According to DFT-r2SCAN, monoclinic SnHf2MoS8 (C2/m) has a mean density of states in a window of roughly ±0.4 eV centred on EF of 0.377 states/eV per atom.

According to DFT-HSE06, Sc substituting for Zr in HfZrCu2Sn4 (P4mm) (1 in 4) has a mean density of states in a window of roughly ±0.4 eV centred on EF of 0.350 states/eV per atom.

According to DFT-r2SCAN, monoclinic Pd3NiGe8 (C2) has a mean density of states in a window of roughly ±0.4 eV centred on EF of 0.344 states/eV per atom.

According to DFT-r2SCAN, a neutral Ti antisite on the Zr site (site 2 of 2) in rhombohedral Zr2Ti2CrN5 (R3m) (supercell of 40 atoms) has a mean density of states in a window of roughly ±0.4 eV centred on EF of 0.348 states/eV per atom, a degree of spin polarisation around EF of -8.06 %, a total magnetic moment per cell of 9.296 μ_B and a largest local spin magnetic moment μ_spin of 2.437 μ_B.

According to DFT-r2SCAN, a Pb dopant on a Ru site (site 2 of 2) in orthorhombic Ru2Si (Pnma) (substituted fraction x = 1/16) has a mean density of states in a window of roughly ±0.4 eV centred on EF of 0.690 states/eV per atom.

At the r2SCAN+rVV10 level, a Cr dopant on a Ti site in cubic ZrTiMoCu (F-43m) (substituted fraction x = 1/8) shows a mean density of states in a window of roughly ±0.4 eV centred on EF of 0.734 states/eV per atom, a degree of spin polarisation around EF of 7.72 % and a largest local spin magnetic moment μ_spin of 3.006 μ_B.

At the DFT-r2SCAN level, a neutral vacancy on the vanadium sublattice (next to 5 Ru and 9 V) in trigonal V2Ru (P-3m1) (supercell of 36 atoms) (remark: doubtful: the average over energy may be far from the value at the Fermi level itself, and can even change the other way) shows a mean density of states in a window of roughly ±0.4 eV centred on EF of 0.692 states/eV per atom.

According to DFT-r2SCAN, an In dopant on a Ti site (site 1 of 2) in orthorhombic NbWTi2O8 (Pmmm) (substituted fraction x = 1/6) has a mean density of states in a window of roughly ±0.4 eV centred on EF of 0.480 states/eV per atom.

At the DFT-PBEsol level, neutral interstitial O in tetragonal CaPt3Si (I4mm) (supercell of 25 atoms) shows a mean density of states in a window of roughly ±0.4 eV centred on EF of 0.278 states/eV per atom.

According to AM05, triclinic Sc5TeSe5 (P-1) has a mean density of states in a window of roughly ±0.4 eV centred on EF of 0.485 states/eV per atom.

According to MS2, cubic Ti6TeSe (Pm-3) has a mean density of states in a window of roughly ±0.4 eV centred on EF of 1.280 states/eV per atom.

At the DFT-PBEsol level, a neutral O interstitial in La6PtSe5 (C2/m) (36-atom cell) shows a mean density of states in a window of roughly ±0.4 eV centred on EF of 0.560 states/eV per atom.

At the HISS level, a neutral Pt antisite on the Ga site (4-fold site) in tetragonal La2Pt4Ga3Al (P-4m2) (supercell of 30 atoms) shows a mean density of states in a window of roughly ±0.4 eV centred on EF of 0.495 states/eV per atom.

At the r2SCAN+D4 level, tetragonal AgCuZn2 (I-4m2) shows a mean density of states in a window of roughly ±0.4 eV centred on EF of 0.203 states/eV per atom.

At the DFT-r2SCAN level, Sc substituting for Ti in TiNbGe (P4/nmm) (1 in 8) shows a mean density of states in a window of roughly ±0.4 eV centred on EF of 0.661 states/eV per atom.

At the DFT-PBEsol level, a Mn dopant on a Si site (site 1 of 2) in hexagonal Pd2Si (dopant: Mn, 5.56%) shows a mean density of states in a window of roughly ±0.4 eV centred on EF of 0.276 states/eV per atom, a degree of spin polarisation around EF of 6.62 %, a total magnetic moment per cell of 4.551 μ_B and a largest local spin magnetic moment μ_spin of 3.918 μ_B.

At the r2SCAN+D3(BJ) level, a Sb dopant on a Se site (site 3 of 4) in hexagonal W3VSe8 (P-6m2) (substituted fraction x = 1/24) shows a mean density of states in a window of roughly ±0.4 eV centred on EF of 0.266 states/eV per atom, a degree of spin polarisation around EF of -6.93 %, a total magnetic moment per cell of 3.055 μ_B and a largest local spin magnetic moment μ_spin of 1.117 μ_B.

According to DFT-PBEsol, a Br dopant on a Te site in hexagonal Zr2BTe (P63/mmc) (dopant: Br, 25%) has a mean density of states in a window of roughly ±0.4 eV centred on EF of 0.421 states/eV per atom.

At the r2SCAN+SOC level, Pd5Al2 (C2/c) shows a mean density of states in a window of roughly ±0.4 eV centred on EF of 0.372 states/eV per atom.

According to DFT-r2SCAN, a neutral vacancy on the Ti sublattice (12-fold site) in trigonal Ti2As (P31m) (supercell of 54 atoms) has a mean density of states in a window of roughly ±0.4 eV centred on EF of 0.740 states/eV per atom.

At the DFT-PBEsol level, a neutral vacancy on the Cu sublattice (5-fold site) in tetragonal Ca2Cu3ZnGe4 (P-4m2) (supercell of 30 atoms) shows a mean density of states in a window of roughly ±0.4 eV centred on EF of 0.344 states/eV per atom.

At the DFT-PBEsol level, a neutral vacancy on the Cu sublattice (site 3 of 4) in triclinic Mg3YCu8 (P1) (supercell of 36 atoms) shows a mean density of states in a window of roughly ±0.4 eV centred on EF of 0.457 states/eV per atom.

According to DFT-r2SCAN, a neutral vacancy on the Te sublattice in tetragonal Ti5Te4 (I4/m) (supercell of 27 atoms) has a mean density of states in a window of roughly ±0.4 eV centred on EF of 0.950 states/eV per atom.

According to DFT-PBEsol, tetragonal Ti5ZnSb2 (I4/mcm) has a mean density of states in a window of roughly ±0.4 eV centred on EF of 1.018 states/eV per atom, a Voigt–Reuss–Hill shear modulus of 69.66 GPa, a VRH Young's modulus of 177.1 GPa, an elastic tensor component C11 of 251.8 GPa, an elastic tensor component C12 of 93.84 GPa and an elastic tensor component C13 of 65.88 GPa.

According to v2-sregTM, neutral interstitial H in orthorhombic Ca2GaAl (Cmcm) (supercell of 32 atoms) has a mean density of states in a window of roughly ±0.4 eV centred on EF of 0.571 states/eV per atom.

At the HSEsol level, AlB2-type MgB2 (P6/mmm) shows a mean density of states in a window of roughly ±0.4 eV centred on EF of 0.174 states/eV per atom.

At the GAM level, Ir substituting for Nb (6-fold site) in Nb3Si2 (P4/mbm) (1 in 18) shows a mean density of states in a window of roughly ±0.4 eV centred on EF of 0.561 states/eV per atom.

At the DFT-r2SCAN level, a Ti dopant on a Zr site (site 2 of 3) in trigonal Zr3W3Al2C4 (P3m1) (substituted fraction x = 1/12) shows a mean density of states in a window of roughly ±0.4 eV centred on EF of 0.399 states/eV per atom.

According to TASK, a Co dopant on an Al site in Nb4AlC3 MAX phase (dopant: Co, 25%) has a mean density of states in a window of roughly ±0.4 eV centred on EF of 0.353 states/eV per atom, a degree of spin polarisation around EF of -5.64 %, a total magnetic moment per cell of 1.448 μ_B and a largest local spin magnetic moment μ_spin of 1.735 μ_B.

At the DFT-HSE06 level, AlW4 (I4/m) shows a mean density of states in a window of roughly ±0.4 eV centred on EF of 0.356 states/eV per atom.

At the DFT-HSE06 level, Zr substituting for Ta (next to 8 Ta) in Ta7Mo5 (Cmmm) (1 in 14) shows a mean density of states in a window of roughly ±0.4 eV centred on EF of 0.710 states/eV per atom.

According to DFT (LDA), a neutral vacancy on the O sublattice (site 1 of 2) in trigonal Zr2O (P-31m) (supercell of 27 atoms) (remark: doubtful: the average over energy may be far from the value at the Fermi level itself, and can even change the other way) has a mean density of states in a window of roughly ±0.4 eV centred on EF of 0.580 states/eV per atom.